Relaxed structures from a DFT study of these cases:
- an O vacancy with added H near the interface of SiO2 on GaN(1-100)
- an O vacancy near the interface of SiO2 on GaN(1-100)

They can include metastable forms and reference structures, such as a clean host or a free molecule. Learned potentials proposed many of the starting structures, and made any amorphous part.

A periodic cell (Ga80H5N80O69Si35, net moment 1 μB), relaxed in r2SCAN:
269
Lattice="12.7344 0 0 0 10.3688 0 -0.7418 0.9081 25.2844" pbc="T T T"
N 10.895 4.705 0.408
Ga 10.907 2.731 0.592
N 4.575 4.84 0.623
Ga 10.934 7.935 0.648
Ga 1.394 8.041 0.601
N 10.853 9.89 0.637
N 1.466 10.031 0.591
Ga 1.406 2.793 0.683
N 7.715 4.614 0.698
N 1.398 4.745 0.664
Ga 7.74 8.016 0.693
Ga 4.595 2.882 0.801
Ga 4.551 8.06 0.804
N 4.623 10.014 0.824
Ga 7.734 2.7 0.946
N 7.699 9.984 0.901
Ga 12.522 0.235 1.493
Ga 9.342 5.363 1.548
Ga 12.485 5.421 1.47
N 12.513 2.186 1.569
Ga 2.969 5.477 1.594
N 9.345 7.31 1.622
N 12.551 7.374 1.581
Ga 9.35 0.21 1.722
Ga 2.986 0.28 1.691
N 2.983 2.231 1.682
N 9.408 2.155 1.724
Ga 6.17 5.425 1.656
N 2.921 7.419 1.669
N 6.161 7.368 1.682
Ga 6.149 0.265 1.838
N 6.113 2.205 1.832
N 12.507 4.781 3.346
Ga 12.513 2.819 3.413
N 2.973 4.805 3.433
N 9.35 4.77 3.419
Ga 12.534 8.002 3.421
N 12.53 9.966 3.37
Ga 9.375 2.818 3.522
Ga 2.968 2.85 3.503
N 6.153 4.797 3.495
Ga 2.942 8.02 3.501
Ga 6.16 7.995 3.523
Ga 9.353 7.966 3.463
N 9.354 9.924 3.523
N 2.967 9.977 3.498
Ga 6.15 2.848 3.609
N 6.15 9.944 3.611
Ga 1.354 5.423 4.34
Ga 10.95 5.414 4.346
Ga 1.354 0.243 4.37
Ga 10.966 0.218 4.378
N 1.358 2.199 4.38
N 7.777 2.182 4.449
N 10.965 2.174 4.412
Ga 4.548 5.438 4.403
Ga 7.77 5.417 4.391
N 1.357 7.374 4.413
N 4.541 7.383 4.425
N 7.765 7.361 4.419
N 10.959 7.363 4.386
Ga 4.54 0.242 4.458
Ga 7.774 0.223 4.452
N 4.538 2.196 4.461
Ga 1.364 2.829 6.218
Ga 10.943 2.824 6.237
N 1.367 4.783 6.196
N 4.559 4.788 6.244
N 7.762 4.779 6.237
N 10.941 4.779 6.203
Ga 10.957 8.001 6.23
N 1.37 9.965 6.217
N 10.952 9.955 6.224
Ga 4.553 2.836 6.276
Ga 7.769 2.826 6.271
Ga 1.371 8.009 6.25
Ga 4.548 8.009 6.267
Ga 7.761 8.002 6.255
N 4.548 9.96 6.28
N 7.764 9.954 6.277
Ga 2.952 5.424 7.142
N 2.951 2.185 7.155
N 6.164 2.189 7.172
N 9.358 2.186 7.189
N 12.522 2.183 7.162
Ga 6.164 5.42 7.155
Ga 9.36 5.415 7.151
Ga 12.523 5.419 7.15
N -0.199 7.37 7.206
N 2.954 7.377 7.208
N 6.151 7.37 7.17
N 9.367 7.366 7.16
Ga -0.207 10.598 7.153
Ga 2.949 10.6 7.162
Ga 6.157 10.601 7.155
Ga 9.366 10.599 7.157
Ga -0.225 2.833 8.981
Ga 2.961 2.828 8.97
Ga 6.171 2.839 8.993
Ga 9.344 2.83 9.021
N -0.212 4.786 9.006
N 2.956 4.781 8.984
N 6.168 4.789 9.008
N 9.356 4.779 9.002
Ga 6.149 8.002 9.004
Ga 9.371 8.011 8.986
N -0.209 9.953 8.998
N 2.959 9.961 9.012
N 6.158 9.955 8.987
N 9.355 9.966 8.998
Ga -0.181 8 9.055
Ga 2.957 8.009 9.061
N 1.368 2.168 9.878
N 4.57 2.176 9.884
Ga 1.382 5.443 9.926
Ga 4.55 5.429 9.891
Ga 7.773 5.405 9.934
Ga 10.932 5.41 9.948
N 7.767 7.357 9.875
Ga 1.363 10.576 9.915
Ga 4.576 10.588 9.879
Ga 7.745 10.623 9.876
Ga 10.943 10.606 9.911
N 7.741 2.209 9.969
N 10.935 2.195 9.951
N 4.555 7.378 9.988
N 10.951 7.363 9.96
N 1.4 7.387 10.09
Ga 1.356 2.888 11.639
Ga 4.575 2.865 11.666
N 4.553 4.801 11.714
Ga 7.777 8.037 11.653
N 4.583 9.924 11.738
N 7.726 9.986 11.686
N 10.95 9.956 11.739
Ga 7.718 2.845 11.819
Ga 10.933 2.854 11.774
N 1.374 4.826 11.753
N 7.793 4.783 11.807
N 10.907 4.798 11.812
Ga 4.578 7.967 11.848
Ga 10.952 8.004 11.774
N 1.365 9.896 11.792
Ga 1.413 7.948 12.017
N 2.949 2.17 12.476
Ga 2.98 10.569 12.452
N -0.159 2.153 12.635
Ga 6.16 5.396 12.646
N 6.257 7.346 12.641
Ga 9.328 10.592 12.6
N 9.337 2.155 12.659
Ga -0.223 5.381 12.748
N 9.321 7.432 12.672
Ga -0.23 10.548 12.718
Ga 6.173 10.56 12.696
N 6.075 2.159 12.77
Ga 2.983 5.318 12.789
Ga 9.348 5.45 12.818
N -0.253 7.327 12.922
N 3.104 7.371 13.12
H 9.372 2.433 13.642
H 2.928 4.595 14.137
Si 2.901 2.052 14.187
Si 0.011 2.802 14.246
O 6.025 4.475 14.211
O 6.078 9.56 14.223
O 9.156 9.796 14.204
Si 5.759 2.915 14.347
O -0.153 4.384 14.277
Si 6.372 7.985 14.285
Si 9.219 8.199 14.274
O -0.185 9.623 14.299
H 2.991 10.843 14.279
Si 12.157 8.082 14.525
O 9.52 5.046 14.594
O 1.489 2.377 14.826
O 4.222 2.596 14.855
Si 3.615 7.478 14.872
O 7.831 7.623 14.918
O 5.203 7.125 14.998
O 10.61 7.79 14.966
O 11.632 1.962 15.056
O 6.573 2.167 15.489
O 3.585 8.947 15.626
O 2.861 6.395 15.817
O 0.173 7.37 15.758
Si 9.379 4.724 16.163
O 7.916 4.126 16.456
Si 11.368 2.306 16.613
O 10.411 3.574 16.645
Si 7.267 2.72 16.837
O 8.241 1.486 17.121
Si 3.861 9.18 17.244
O 0.058 2.687 17.26
O 9.585 5.895 17.253
O 10.768 1.038 17.407
Si 0.093 7.58 17.377
Si 2.786 6.4 17.457
O 0.378 9.164 17.568
O 2.759 10.312 17.622
O 1.25 6.582 17.925
O 3.627 7.713 17.903
O 5.255 9.651 17.951
O 6.348 3.019 18.111
Si 9.347 1.081 18.189
O 3.422 5.093 18.151
O 11.482 7.275 18.192
Si 1.417 9.984 18.48
Si 10.111 6.539 18.634
Si 0.434 2.496 18.821
O 9.016 10.025 18.786
O 0.803 0.954 19.095
O 1.651 3.454 19.124
O 8.939 7.515 19.152
O 9.393 2.242 19.318
Si 3.111 4.022 19.342
O 4.163 2.807 19.364
Si 5.749 2.57 19.534
O 1.838 8.975 19.642
Si 5.615 9.854 19.556
O 11.932 2.943 19.735
O 6.056 1.018 19.797
Si 8.539 8.908 19.836
O 10.431 5.592 19.931
O 6.917 8.976 20.002
Si 10.584 2.391 20.415
O 4.294 9.579 20.474
O 6.373 3.4 20.78
O 3.141 4.675 20.807
Si 2.913 8.772 20.813
O 10.891 0.903 20.927
O 3.331 7.234 20.879
O 8.162 5.316 21.153
O 5.487 5.824 21.216
O 9.399 9.115 21.21
Si 9.763 5.074 21.327
O 10.088 3.489 21.482
Si 3.889 5.892 21.522
Si 6.689 4.783 21.556
O 12.049 8.987 21.765
Si 10.704 9.913 21.785
O 2.054 9.148 22.116
O 10.35 5.764 22.702
Si 0.578 9.292 22.779
O 3.481 5.811 23.095
O 0.32 10.88 23.099
O 6.694 4.678 23.175
O 10.531 10.439 23.294
O 2.634 0.889 23.836
O 8.212 11.047 23.818
O 8.271 6.603 23.932
O 5.431 11.078 23.882
Si 9.877 6.467 24.1
O 5.631 6.824 24.121
O 0.552 8.432 24.142
Si 9.745 1.041 24.282
Si 1.1 1.288 24.255
Si 6.899 5.858 24.256
O 10.091 2.606 24.358
O 0.792 2.853 24.36
Si 4.039 6.631 24.364
O 10.437 7.932 24.357
Si 6.863 1.173 24.545
Si 4.033 1.305 24.499
O 4.075 2.901 24.539
O 3.478 8.113 24.512
H 7.048 8.728 24.469
O 6.957 2.746 24.665
H 0.688 5.993 24.983

A periodic cell (Ga80H5N80O69Si35, charge +1), relaxed in r2SCAN:
269
Lattice="12.7344 0 0 0 10.3688 0 -0.7418 0.9081 25.2844" pbc="T T T"
N 10.902 4.708 0.421
Ga 10.913 2.735 0.598
N 4.58 4.843 0.631
Ga 1.401 8.045 0.602
N 10.861 9.894 0.647
N 1.47 10.034 0.603
Ga 1.413 2.797 0.69
N 7.721 4.617 0.709
N 1.404 4.75 0.675
Ga 10.941 7.94 0.652
Ga 7.747 8.02 0.699
Ga 4.601 2.885 0.806
Ga 4.558 8.062 0.807
N 4.629 10.016 0.836
N 7.706 9.987 0.913
Ga 7.74 2.703 0.951
Ga 12.528 0.24 1.496
Ga 12.49 5.427 1.473
N 12.52 2.19 1.581
Ga 9.348 5.367 1.55
Ga 2.976 5.482 1.597
N 9.352 7.315 1.633
N 12.558 7.379 1.592
Ga 9.356 0.214 1.726
Ga 2.992 0.283 1.696
N 2.989 2.234 1.692
N 9.414 2.159 1.733
Ga 6.176 5.429 1.657
N 2.927 7.423 1.679
N 6.167 7.372 1.692
Ga 6.155 0.269 1.843
N 6.119 2.209 1.841
Ga 12.519 2.825 3.418
N 2.979 4.812 3.443
N 9.357 4.777 3.429
N 12.514 4.788 3.357
Ga 12.541 8.009 3.425
N 12.537 9.973 3.382
Ga 9.381 2.825 3.525
Ga 2.975 2.856 3.507
N 6.16 4.804 3.504
Ga 2.948 8.026 3.504
Ga 6.166 8.001 3.526
Ga 9.36 7.973 3.468
N 9.361 9.931 3.533
N 2.973 9.983 3.509
Ga 6.156 2.855 3.613
N 6.156 9.951 3.621
Ga 1.36 5.431 4.343
Ga 10.956 5.422 4.35
Ga 10.972 0.225 4.383
Ga 1.36 0.251 4.374
N 1.365 2.207 4.391
N 10.971 2.182 4.422
Ga 4.554 5.445 4.406
Ga 7.777 5.424 4.394
N 1.363 7.382 4.423
N 4.547 7.39 4.435
N 7.772 7.369 4.429
N 10.967 7.371 4.397
Ga 4.547 0.249 4.462
Ga 7.78 0.23 4.455
N 4.544 2.204 4.47
N 7.784 2.189 4.458
Ga 1.371 2.839 6.222
Ga 10.95 2.833 6.241
N 1.373 4.794 6.205
N 7.769 4.789 6.244
N 10.948 4.789 6.212
Ga 10.964 8.01 6.235
N 1.376 9.975 6.227
N 10.96 9.965 6.234
Ga 4.56 2.845 6.279
Ga 7.776 2.836 6.274
N 4.566 4.798 6.253
Ga 1.378 8.019 6.253
Ga 4.554 8.019 6.27
Ga 7.768 8.012 6.259
N 4.553 9.97 6.288
N 7.77 9.964 6.285
Ga 2.959 5.434 7.145
N -0.206 2.194 7.17
N 2.958 2.196 7.163
N 6.171 2.199 7.178
N 9.365 2.196 7.196
Ga -0.206 5.429 7.154
Ga 6.171 5.43 7.158
Ga 9.366 5.425 7.155
N -0.191 7.381 7.216
N 2.96 7.388 7.217
N 6.157 7.381 7.178
N 9.374 7.377 7.167
Ga -0.2 10.608 7.159
Ga 2.955 10.612 7.165
Ga 6.163 10.611 7.159
Ga 9.373 10.609 7.16
Ga -0.218 2.845 8.985
Ga 2.968 2.84 8.975
Ga 9.351 2.842 9.025
Ga 6.178 2.851 8.996
N -0.205 4.799 9.011
N 2.962 4.794 8.989
N 6.174 4.801 9.011
N 9.363 4.791 9.007
Ga 6.156 8.014 9.007
Ga 9.378 8.021 8.989
N -0.2 9.965 9.007
N 2.965 9.974 9.017
N 6.163 9.966 8.992
N 9.363 9.978 9.003
Ga -0.176 8.012 9.06
Ga 2.964 8.022 9.063
N 1.375 2.181 9.883
N 4.577 2.189 9.887
Ga 4.558 5.44 9.893
Ga 7.78 5.416 9.938
Ga 1.389 5.455 9.93
N 7.774 7.368 9.876
Ga 1.371 10.59 9.921
Ga 4.582 10.601 9.883
Ga 7.752 10.635 9.879
Ga 10.95 10.618 9.916
N 7.747 2.22 9.971
N 10.942 2.207 9.955
Ga 10.939 5.421 9.954
N 4.56 7.39 9.989
N 10.958 7.375 9.964
N 1.407 7.4 10.094
Ga 1.362 2.902 11.644
Ga 4.583 2.878 11.67
N 4.56 4.813 11.713
Ga 7.784 8.047 11.655
N 4.585 9.934 11.739
N 7.732 9.996 11.686
N 10.958 9.966 11.741
Ga 7.726 2.854 11.823
Ga 10.94 2.863 11.78
N 1.381 4.84 11.755
N 7.8 4.792 11.807
N 10.915 4.807 11.813
Ga 4.587 7.979 11.849
Ga 10.958 8.014 11.78
N 1.376 9.907 11.794
Ga 1.416 7.96 12.021
N 2.955 2.184 12.473
Ga 2.988 10.586 12.456
N -0.151 2.163 12.634
Ga 6.167 5.405 12.65
N 6.262 7.355 12.634
Ga 9.335 10.601 12.605
N 9.344 2.164 12.66
N 9.326 7.441 12.669
Ga -0.223 10.56 12.723
Ga 6.18 10.569 12.698
N 6.082 2.167 12.764
Ga 2.991 5.325 12.792
Ga -0.217 5.391 12.755
Ga 9.354 5.458 12.824
N -0.244 7.338 12.918
N 3.102 7.382 13.102
H 9.38 2.439 13.644
H 2.947 4.604 14.14
Si 2.908 2.061 14.184
O 6.024 4.478 14.206
O 6.08 9.566 14.217
O 9.155 9.802 14.203
Si 0.016 2.807 14.252
O -0.138 4.389 14.275
Si 6.373 7.991 14.283
Si 9.222 8.206 14.275
O -0.17 9.63 14.295
H 2.996 10.838 14.254
Si 5.77 2.917 14.35
Si 12.165 8.091 14.53
O 9.532 5.057 14.592
O 1.496 2.373 14.822
O 4.232 2.587 14.853
Si 3.612 7.488 14.869
O 7.832 7.626 14.91
O 5.198 7.126 14.976
O 10.617 7.8 14.957
O 11.636 1.965 15.052
O 6.587 2.167 15.483
O 3.59 8.957 15.613
O 2.855 6.402 15.802
O 0.179 7.375 15.755
Si 9.387 4.729 16.164
O 7.923 4.126 16.437
Si 11.374 2.307 16.615
O 10.421 3.579 16.636
Si 7.278 2.722 16.837
O 8.25 1.488 17.119
Si 3.864 9.188 17.24
O 0.065 2.687 17.255
O 9.586 5.897 17.254
O 10.772 1.038 17.402
Si 2.789 6.402 17.449
Si 0.097 7.583 17.38
O 0.381 9.167 17.566
O 2.758 10.316 17.61
O 1.255 6.583 17.919
O 3.632 7.716 17.885
O 5.257 9.659 17.944
O 6.358 3.03 18.108
O 3.429 5.095 18.136
Si 9.354 1.082 18.191
O 11.484 7.275 18.187
Si 1.421 9.987 18.479
Si 10.114 6.542 18.637
Si 0.443 2.5 18.819
O 9.024 10.026 18.787
O 0.808 0.958 19.093
O 1.661 3.458 19.116
O 8.943 7.518 19.154
O 9.404 2.246 19.317
Si 3.12 4.029 19.335
O 4.174 2.818 19.361
Si 5.759 2.579 19.532
O 1.848 8.978 19.637
Si 5.621 9.863 19.551
O 11.94 2.947 19.731
O 6.066 1.026 19.788
Si 8.542 8.912 19.838
O 10.438 5.597 19.934
O 6.92 8.982 19.998
Si 10.593 2.396 20.416
O 4.299 9.593 20.47
O 6.385 3.406 20.779
O 3.147 4.69 20.797
Si 2.921 8.783 20.813
O 10.898 0.909 20.934
O 3.344 7.247 20.887
O 8.171 5.324 21.163
O 5.497 5.829 21.224
O 9.402 9.121 21.213
Si 9.772 5.077 21.331
O 10.098 3.493 21.485
Si 3.898 5.9 21.521
Si 6.698 4.788 21.559
O 12.053 8.99 21.771
Si 10.708 9.918 21.787
O 2.058 9.159 22.114
O 10.357 5.765 22.711
Si 0.583 9.296 22.781
O 3.49 5.813 23.098
O 0.322 10.884 23.11
O 6.704 4.682 23.182
O 10.535 10.439 23.301
O 2.638 0.887 23.85
O 8.219 11.048 23.831
O 5.436 11.076 23.895
O 8.279 6.611 23.951
Si 9.886 6.471 24.104
O 5.637 6.828 24.138
O 0.562 8.436 24.147
Si 9.753 1.043 24.286
Si 1.104 1.291 24.261
Si 6.907 5.861 24.261
O 10.099 2.608 24.369
O 0.799 2.856 24.371
Si 4.044 6.633 24.366
O 10.451 7.932 24.37
Si 4.038 1.305 24.506
O 4.081 2.901 24.549
O 3.48 8.113 24.521
H 7.056 8.731 24.477
Si 6.868 1.175 24.552
O 6.961 2.748 24.673
H 0.695 5.995 24.992

A periodic cell (Ga80H5N80O69Si35, charge +1), relaxed in r2SCAN:
269
Lattice="12.7344 0 0 0 10.3688 0 -0.7418 0.9081 25.2844" pbc="T T T"
N 10.9 4.698 0.414
Ga 10.908 2.727 0.59
N 4.58 4.827 0.632
Ga 10.938 7.934 0.639
Ga 1.396 8.049 0.588
N 1.46 10.041 0.596
Ga 1.407 2.799 0.691
N 7.719 4.611 0.697
N 1.401 4.75 0.669
Ga 7.74 8.008 0.688
N 10.851 9.889 0.652
Ga 4.597 2.874 0.803
Ga 4.551 8.043 0.775
N 4.622 10.002 0.821
Ga 7.733 2.696 0.943
N 7.699 9.973 0.903
Ga 12.52 0.24 1.493
Ga 9.344 5.361 1.54
Ga 12.486 5.427 1.464
N 12.513 2.189 1.576
Ga 6.174 5.421 1.649
Ga 2.974 5.481 1.588
N 9.348 7.309 1.62
N 12.556 7.379 1.58
Ga 9.346 0.209 1.721
Ga 2.987 0.277 1.685
N 2.985 2.229 1.687
N 9.407 2.154 1.725
N 2.922 7.422 1.661
N 6.158 7.363 1.677
Ga 6.148 0.259 1.831
N 6.115 2.199 1.836
N 12.508 4.791 3.349
Ga 12.512 2.828 3.411
N 2.974 4.813 3.435
N 9.35 4.777 3.42
Ga 12.535 8.012 3.414
N 12.529 9.975 3.376
Ga 9.373 2.825 3.515
Ga 2.97 2.857 3.499
N 6.155 4.802 3.495
Ga 2.944 8.028 3.489
Ga 6.158 8 3.511
Ga 9.353 7.973 3.456
N 9.351 9.93 3.528
N 2.967 9.984 3.499
Ga 6.151 2.853 3.604
N 6.149 9.948 3.611
Ga 1.355 5.436 4.333
Ga 10.948 5.426 4.338
Ga 7.77 0.232 4.448
Ga 10.964 0.229 4.375
Ga 1.354 0.256 4.364
N 1.359 2.212 4.381
N 10.963 2.186 4.412
Ga 4.55 5.447 4.396
Ga 7.77 5.426 4.385
N 1.359 7.386 4.411
N 4.54 7.392 4.424
N 7.763 7.37 4.417
N 10.96 7.375 4.386
Ga 4.541 0.251 4.452
N 4.539 2.206 4.462
N 7.777 2.191 4.45
Ga 1.364 2.847 6.211
Ga 10.939 2.841 6.229
N 1.368 4.803 6.197
N 4.561 4.805 6.245
N 7.76 4.795 6.237
N 10.938 4.797 6.201
Ga 1.372 8.029 6.24
Ga 7.757 8.02 6.247
Ga 10.954 8.02 6.222
N 1.369 9.985 6.216
N 10.95 9.974 6.227
Ga 7.767 2.841 6.265
Ga 4.555 2.852 6.269
Ga 4.547 8.027 6.258
N 4.546 9.977 6.277
N 7.757 9.971 6.279
Ga 2.955 5.446 7.133
Ga 9.356 5.436 7.144
Ga 12.519 5.442 7.137
Ga -0.207 10.619 7.15
N 2.951 2.209 7.151
N 6.163 2.208 7.171
N 9.356 2.206 7.186
N 12.519 2.205 7.154
Ga 6.165 5.44 7.151
N -0.199 7.393 7.202
N 2.953 7.397 7.205
N 6.148 7.39 7.172
N 9.364 7.387 7.155
Ga 2.948 10.622 7.155
Ga 6.15 10.618 7.158
Ga 9.361 10.618 7.152
Ga -0.231 2.856 8.966
Ga 2.963 2.854 8.96
Ga 6.171 2.857 8.988
Ga 9.339 2.854 9.014
N -0.219 4.814 8.996
N 2.962 4.813 8.986
N 6.17 4.811 9.011
N 9.351 4.804 8.995
Ga -0.189 8.04 9.042
Ga 2.958 8.043 9.047
Ga 6.147 8.033 9.001
Ga 9.365 8.039 8.976
N -0.206 9.987 8.996
N 2.956 9.988 8.997
N 6.142 9.982 8.992
N 9.348 9.993 8.995
N 1.367 2.198 9.853
N 4.567 2.204 9.873
N 10.932 2.226 9.941
Ga 7.777 5.432 9.936
Ga 10.923 5.443 9.937
Ga 1.371 5.482 9.889
Ga 4.565 5.459 9.882
N 7.765 7.383 9.87
N 10.947 7.395 9.948
Ga 1.378 10.602 9.928
Ga 4.55 10.609 9.905
Ga 7.735 10.645 9.878
Ga 10.94 10.636 9.902
N 7.739 2.233 9.965
N 4.548 7.406 9.988
N 1.397 7.424 10.077
Ga 1.347 2.897 11.605
Ga 4.581 2.859 11.656
N 4.572 4.817 11.729
N 1.363 4.86 11.726
Ga 7.776 8.063 11.65
N 4.525 9.988 11.744
N 7.713 10.011 11.687
N 10.942 9.996 11.728
Ga 7.719 2.864 11.817
Ga 10.926 2.884 11.763
N 7.8 4.805 11.807
N 10.904 4.83 11.795
Ga 4.585 8.049 11.836
Ga 10.938 8.049 11.76
N 1.389 9.978 11.777
Ga 1.386 8.052 11.983
N 2.942 2.286 12.503
N -0.166 2.203 12.618
Ga 2.975 5.444 12.585
N 6.249 7.369 12.621
Ga 9.32 10.617 12.601
N 9.337 2.182 12.654
Ga -0.239 5.447 12.715
Ga 6.184 5.419 12.671
N 9.32 7.452 12.665
Ga -0.217 10.594 12.696
Ga 2.962 10.633 12.727
Ga 6.136 10.57 12.689
N 6.08 2.175 12.759
Ga 9.356 5.47 12.836
N -0.255 7.387 12.886
N 3.088 7.348 13.09
H 9.37 2.462 13.637
H 2.82 4.459 14.015
Si 2.869 2.891 14.099
Si 0.002 2.871 14.224
O -0.121 4.46 14.232
O 6.117 4.461 14.227
O 6.054 9.562 14.213
O 9.144 9.812 14.199
H 2.931 10.437 14.237
Si 6.362 7.995 14.274
Si 9.213 8.217 14.271
O -0.23 9.677 14.276
Si 5.794 2.904 14.356
Si 12.148 8.132 14.501
O 9.571 5.064 14.608
O 1.499 2.492 14.8
O 4.238 2.669 14.846
O 5.198 7.089 14.948
Si 3.606 7.429 14.86
O 7.822 7.63 14.899
O 11.637 2.047 15.048
O 10.611 7.806 14.953
O 6.524 2.062 15.489
O 2.857 6.268 15.718
O 0.205 7.419 15.701
O 3.551 8.845 15.66
Si 9.5 4.652 16.169
O 8.266 3.644 16.326
Si 11.434 2.349 16.631
O 10.799 3.822 16.696
Si 7.268 2.525 16.845
O 10.583 1.135 17.238
O 7.968 1.165 17.316
O 0.152 2.392 17.319
O 9.313 5.787 17.303
Si 0.036 7.481 17.331
Si 3.81 9.054 17.278
Si 2.733 6.27 17.372
O 0.281 9.035 17.703
O 2.686 10.153 17.674
O 1.194 6.457 17.821
O 3.598 7.548 17.866
O 5.213 9.538 17.944
O 3.314 4.92 18.019
O 11.382 7.084 18.009
O 6.385 3.115 18.057
Si 9.29 1.004 18.196
Si 10.018 6.45 18.604
Si 1.383 9.806 18.583
Si 0.466 2.295 18.904
O 9.243 9.939 18.862
O 1.707 3.22 19.218
O 8.913 7.467 19.178
O 0.787 0.756 19.269
O 9.37 2.212 19.279
Si 3.081 3.998 19.343
Si 5.838 2.613 19.503
O 4.265 2.931 19.498
Si 5.623 9.869 19.512
O 6.076 1.037 19.645
O 11.927 2.829 19.72
O 1.898 8.756 19.676
O 10.43 5.552 19.911
Si 8.572 8.873 19.865
O 6.949 9.028 19.97
Si 10.546 2.353 20.4
O 4.296 9.68 20.449
O 2.983 4.87 20.689
O 6.568 3.315 20.771
Si 2.978 8.803 20.87
O 10.796 0.881 20.97
O 3.573 7.356 21.125
O 8.18 5.347 21.171
O 5.465 5.635 21.186
Si 9.774 5.061 21.322
O 9.383 9.039 21.277
O 10.073 3.471 21.457
Si 3.9 5.866 21.544
Si 6.744 4.715 21.56
O 12.056 9.002 21.762
Si 10.678 9.88 21.815
O 2.058 9.256 22.104
O 10.366 5.739 22.705
Si 0.58 9.336 22.769
O 3.497 5.695 23.118
O 0.297 10.918 23.104
O 6.746 4.65 23.182
O 10.533 10.395 23.335
O 2.624 0.9 23.847
O 8.215 11.038 23.822
O 8.284 6.607 23.944
O 5.428 11.065 23.884
Si 9.89 6.455 24.094
O 5.631 6.789 24.099
O 0.572 8.463 24.126
Si 6.916 5.846 24.248
Si 9.748 1.03 24.289
Si 1.091 1.308 24.257
O 10.098 2.595 24.361
O 0.795 2.874 24.368
Si 4.041 6.582 24.353
O 10.465 7.911 24.364
Si 6.862 1.16 24.544
Si 4.032 1.3 24.498
O 4.087 2.895 24.544
O 3.471 8.064 24.498
H 7.034 8.712 24.465
O 6.954 2.731 24.671
H 0.692 5.987 24.984
